Within r2SCAN+rVV10 with HSE06 band edges, CaCN2(01-12) (R-3m) on PbTe(110) (Fm-3m) is found to have a valence-band offset (film minus the substrate) of -1.23 eV and a conduction-band offset (film minus the substrate) of 3.24 eV.
Within r2SCAN+rVV10 with HSE06 band edges, InSe(0001) (P6_3/mmc) on BaI2(001) (Pnma) is found to have a valence-band offset (film minus the substrate) of 0.0857 eV and a conduction-band offset (film minus the substrate) of -2.69 eV.
Within r2SCAN+rVV10 with HSE06 band edges, Rb2Se3(110) (Cmc2_1) on CuInS2(101) (I-42d) is found to have a valence-band offset (film minus the substrate) of 0.178 eV and a conduction-band offset (film minus the substrate) of 0.533 eV.
Fddd Sc2Se3(001) on P4bm Ba2TiSi2O8(110) was studied in r2SCAN+rVV10 with HSE06 band edges, where its valence-band offset (film minus the substrate) equals 3.41 eV and its conduction-band offset (film minus the substrate) equals -1.21 eV.
Within r2SCAN+rVV10 with HSE06 band edges, AlInAs2(112) (P-4m2) [zincblende (110)] on B6As(10-11) (R-3m) is found to have a valence-band offset (film minus the substrate) of 0.878 eV and a conduction-band offset (film minus the substrate) of -1.11 eV.
Within r2SCAN+rVV10 with HSE06 band edges, Na4OI2(001) (I4/mmm) on SrSi6N8(100) (Imm2) is found to have a valence-band offset (film minus the substrate) of 0.460 eV and a conduction-band offset (film minus the substrate) of -0.256 eV.
Within r2SCAN+rVV10 with HSE06 band edges, Ta3N5(001) (Cmcm) on InBr(111) (Cmcm) is found to have a valence-band offset (film minus the substrate) of -1.84 eV and a conduction-band offset (film minus the substrate) of -0.910 eV.
Within r2SCAN+rVV10 with HSE06 band edges, CdTe(100) (F-43m) on TaON(11-1) (P2_1/c) is found to have a valence-band offset (film minus the substrate) of 2.38 eV and a conduction-band offset (film minus the substrate) of 0.592 eV.
Within r2SCAN+rVV10 with HSE06 band edges, CdBr2(0001) (P6_3mc) [4H polytype] on Si(111) (Fd-3m) is found to have a valence-band offset (film minus the substrate) of -2.63 eV and a conduction-band offset (film minus the substrate) of 0.138 eV.
Cu2ZnGeSe4(101) (I-42m) on ThO2(110) (Fm-3m) was studied in r2SCAN+rVV10 with HSE06 band edges, where its valence-band offset (film minus the substrate) equals 2.19 eV and its conduction-band offset (film minus the substrate) equals -3.05 eV.
Within r2SCAN+rVV10 with HSE06 band edges, C2/c Ba2ZnO3(001) on P63/mmc CuScO2(11-20) is found to have a valence-band offset (film minus the substrate) of -1.24 eV and a conduction-band offset (film minus the substrate) of -0.424 eV.
Within r2SCAN+rVV10 with HSE06 band edges, Ga2AsP(100) (P-4m2) [zincblende (110)] on Ba2ZnN2(101) (I4/mmm) is found to have a valence-band offset (film minus the substrate) of -0.683 eV and a conduction-band offset (film minus the substrate) of -0.107 eV.
Si3N4(10-10) (P31c) on C(110) (Fd-3m) was studied in r2SCAN+rVV10 with HSE06 band edges, where its valence-band offset (film minus the substrate) equals -0.487 eV and its conduction-band offset (film minus the substrate) equals 0.352 eV. When the interface of C with Si3N4 is measured, the valence band offset is 2.7 eV (C's edge is the higher, film, C is epitaxial graphene on 6H-SiC, XPS).
Within r2SCAN+rVV10 with HSE06 band edges, KF(100) (Fm-3m) on LaAlO3(110) (Pm-3m), coincidence cell 2 is found to have a valence-band offset (film minus the substrate) of -2.30 eV and a conduction-band offset (film minus the substrate) of 1.23 eV.
Within r2SCAN+rVV10 with HSE06 band edges, R-3 ZnTiO3(0001) on Fm-3m Mg2Si(111) is found to have a valence-band offset (film minus the substrate) of -3.84 eV and a conduction-band offset (film minus the substrate) of 0.383 eV.
GaAs(110) (F-43m) on Ba2MgWO6(100) (Fm-3m), coincidence cell 3 was studied in r2SCAN+rVV10 with HSE06 band edges, where its valence-band offset (film minus the substrate) equals 2.47 eV and its conduction-band offset (film minus the substrate) equals -0.511 eV.